Calculations on Sr4CdS5 (I4/mmm) with WC yield a volume of 25.5 Å³ per atom.

With optB88-vdW, we obtain for CuAgAuPd (P4mm) a density of states within about 0.2 eV of the Fermi level of 0.312 states/eV per atom and a mean Fermi velocity of 8.190 10⁵ m/s.

With HSE06, we obtain for InRu2Y3 (P4/mmm) a bulk modulus of 92 GPa.

Calculations on Pt3Cu2 (P-3m1) with rSCAN yield a density of states within about 0.2 eV of the Fermi level of 1.288 states/eV per atom.

Calculations on Ba2Cs2AsSb (P4mm) (1 GPa) with r²SCAN yield a volume of 46.4 Å³ per atom.

With RS-DDH, we obtain for Zn2CdHgS3Se (Pm) (+2.4% biaxial strain in the (001) plane, other dimensions held) a calculated smallest direct gap of 1.498 eV.

Calculations on Sn3Zr5O16 (P1) with LDA (remark: doubtful: it includes the strain energy of another functional's geometry) yield an energy of formation of -3.14 eV per atom.

Calculations on rhombohedral Sb (R-3m) (+1.5% (10-10) biaxial strain) with PBEsol yield a density of states within about 0.2 eV of the Fermi level of 0.075 states/eV per atom, an energy relative to the unstrained cell of 2.972 meV/atom and a mean in-plane stress, positive in tension of 1.033 GPa.

Calculations on pyrochlore Ti2Lu2O7 (-1% uniaxial deformation along [001]) with PBEsol yield an energy relative to the unstrained cell of 1.062 meV/atom and a uniaxial stress, positive in tension of -3.022 GPa.

Calculations on Al2ScLuO6 (R3) with r2SCAN+D3(BJ)-ATM (remark: doubtful) yield a hole mass (harmonic mean over directions) of 1.021 m_e.

With HSE06, we obtain for BiBa2KO5 (Immm) (-2% (010) biaxial strain) a calculated smallest direct gap of 3.135 eV.

Calculations on ScZr5 (P-62m) with HSE06 yield a bulk modulus of 92 GPa.

With PBEsol, we obtain for Sn2CdPbSb4 (I-4) (+0.8% (001) biaxial strain) a volume of 37.3 Å³ per atom.

Calculations on InScOSe2 (P4/nmm) with SevenNet-l3i5 (machine-learned potential) yield a bulk modulus of 45 GPa.

With HSE06, we obtain for ZnCuTi2 (I4/mmm) an energy of formation of -0.03 eV per atom.

Calculations on Ag2Y2SeS3 (Cm) with revTPSS (remark: doubtful: it includes the strain energy of another functional's geometry) yield an energy of mixing from YAgS2 and YAgSe2 in the C2/m structure of 2.872 meV/atom.